{"compound": "hydroxylated monoclinic ZrO2(-111), with 4.5 bridging OH per nm²", "system": "bis(ethylcyclopentadienyl)ruthenium adsorbed on a full inhibitor layer of trimethoxy(propyl)silane (bound by Si(nPr)(OMe)3 + H* → SiC5H13O2* + CH4O; 2.3 per nm²), less one molecule per cell,, 1.33 nm² cell", "method": "transition-state theory on HSE06-D3(BJ)//r2SCAN+rVV10", "remark": "not checked against measurements; with estimated vibrations", "Arrhenius E_des for intact molecular desorption at 250 °C [eV]": 1.26, "log10 of the first-order rate constant for molecular desorption in s⁻¹ at 150 °C": 3.2, "log10 of the first-order rate constant for molecular desorption in s⁻¹ at 250 °C": 6.1, "log10 of the first-order rate constant for molecular desorption in s⁻¹ at 350 °C": 8.0}
{"compound": "orthorhombic YSi (yttrium monosilicide)", "space_group": "Cmcm, no. 63", "system": "vacant Si site", "method": "RPBE + dilute-defect thermodynamics with r2SCAN vibrations", "remark": "the same calculation in r2SCAN missed its lab check on diffusion in compounds", "lg cd at thermal equilibrium, 400 °C, stoichiometric material, cd per lattice site": -13.8, "log10 of the equilibrium defect concentration per lattice site at 400 °C with 0.2 at.% excess Si": -20.8, "log10 of the equilibrium defect concentration per lattice site at 400 °C with 0.2 at.% excess Y": -2.4}
{"compound": "hydroxylated monoclinic HfO2(-111), with 2.3 terminal OH and 2.3 bridging OH per nm²", "system": "Ta atom (bonded to 5 N, and to O of the surface) of intact adsorbed Ta(NMe2)5, coverage 0.76 per nm²", "method": "HSE06 ΔSCF on r2SCAN+rVV10 geometries", "remark": "its lab check passed, but had no case like this; its calibration, in a metal, may not carry over; at best metastable, as a reacted form is lower; less sure for a transition metal in a compound", "binding energy Eb of the tantalum 4f7/2 level with respect to the vacuum level of the surface without adsorbates (calibrated to one measured line) [eV]": 29.14}
{"compound": "CsCl-type LuPd", "space_group": "Pm-3m", "method": "r2SCAN with spin–orbit coupling", "remark": "not checked against measurements", "ρλ at constant λ [×10⁻¹⁶ Ω m²]": 8.50}
{"compound": "beta-trisilicon tetranitride", "system": "Si-on-N antisite, charge +2, spin 1/2, on the N site with 3 Si at a mean 1.73 Å, about C1 symmetry, nucleus: Si with 4 N at 1.71 to 1.87 Å, 2.91 Å from the atom with the most spin", "method": "HSE06", "Voronoi spin population of the atom [electrons]": 0.006, "Ns↑ − Ns↓ in the atom's PAW sphere [electrons]": 0.001, "net p-electron spin within the atom's projector augmented-wave sphere [electrons]": 0.002}
{"compound": "pristine Ru(10-10)", "system": "aniline adsorbed, 0.92 nm² cell", "method": "r2SCAN+rVV10", "remark": "r2SCAN+rVV10's magnetism here may be an artefact", "closest approach of the molecule's C to any surface Ru atom [Å]": 2.14, "closest approach of the molecule's N to any surface Ru atom [Å]": 2.16, "max. intramolecular C-C elongation (adsorbed vs. gas phase) [%]": 6, "q_Bader of the adsorbed molecule [e]": -0.43}
{"compound": "reaction CH2C(C)CH2* → CH2CCH2* + C* on Al-terminated θ-CuAl2(001)", "method": "harmonic transition-state theory on r2SCAN+rVV10//rev-vdW-DF2", "remark": "the same calculation in rev-vdW-DF2 missed its lab check on barriers; the surface itself rearranges; the saddle has no imaginary mode on a rigid slab; a much lower path may exist", "log10(kf/s⁻¹) at 200 °C": -6.3, "log10(kf/s⁻¹) at 300 °C": -2.9, "log10(kf/s⁻¹) at 400 °C": -0.5}
{"compound": "GeP3", "space_group": "R-3m", "system": "r2SCAN structure", "method": "r2SCAN with spin–orbit coupling", "product of bulk resistivity and electron mean free path for current along a, with constant mean free path [×10⁻¹⁶ Ω m²]": 26.2, "ρ₀λ product along c (constant mean free path approximation) [×10⁻¹⁶ Ω m²]": 16.5, "constant-mean-free-path ρλ (harmonic mean over the three principal axes) [×10⁻¹⁶ Ω m²]": 21.9}
{"compound": "bare W(110)", "system": "surface W atom (bonded to 10 W, and to Si and Cl of the adsorbate; 0.1 Å above the adsorbate-free surface's top heavy atom; one of 2 alike) beside reacted SiHCl3 (split into Cl2HSi (on W) and Cl (on W)), coverage 0.88 per nm²", "method": "r2SCAN ΔSCF on r2SCAN+rVV10 geometries", "remark": "its lab check passed, but had no case like this; other products may be lower", "W 4f7/2 BE (vs. EF, one-point calibration to experiment) [eV]": 31.19, "W 4f7/2 core-level shift with respect to the substrate line [eV]": -0.20, "W 4f7/2 BE shift from the substrate line (initial-state part only) [eV]": -0.10, "final-state term of ΔEB(W 4f7/2) relative to the substrate peak [eV]": -0.10}
{"compound": "clean Si(001)-2×1, strained by +3.0% in its plane, with its top layer of P", "system": "reaction 2 P (top layer) → P2(g) + a dimer vacancy (desorption of a group V dimer) at the two atoms of one dimer (bare P and bare P), 2.51 nm² cell", "method": "r2SCAN+rVV10", "remark": "for the first to leave a perfect terrace", "zero-point correction to ΔE_rxn, to the separated products [eV]": -0.07}
{"compound": "Si0.5Ge0.5(100)-(2×1):F (one F per dimer atom)", "system": "etch step F2(g) → F (on a further Si) + F (on the site's own Si and its neighbour Ge), with the surface's Si-Ge parted (the first reaction of F2 near the Si-Si back bond of (*Ge)(*GeF)(*Si)SiF), at a site with one Si that starts bonded to F at 1.59, Si at 2.35, Ge at 2.39 and Ge at 2.47 Å, 1.22 nm² cell", "method": "transition-state theory on RPBE//r2SCAN+rVV10", "remark": "r2SCAN+rVV10 missed its lab check on barriers; another bond may react more easily; one random arrangement of the alloy; the saddle may be that of another motion", "log10 of the forward rate per vacant site (s⁻¹) from the gas at a reactant partial pressure of 1 Torr and 25 °C": 0.7, "log10 of the forward rate per vacant site (s⁻¹) from the gas at a reactant partial pressure of 1 Torr and 250 °C": 2.0, "log10 of the forward rate per vacant site (s⁻¹) from the gas at a reactant partial pressure of 1 Torr and 600 °C": 2.9}
{"compound": "SiHCH3 adsorbed on Si-terminated hexagonal MoSi2(10-11)", "method": "rev-vdW-DF2", "net QTAIM charge on the adsorbate [e]": -0.08, "ΔΦ (after minus before adsorption) at one adsorbate per 1.07 nm² [eV]": -0.49, "highest-frequency harmonic mode of the adsorbate [cm-1]": 3034}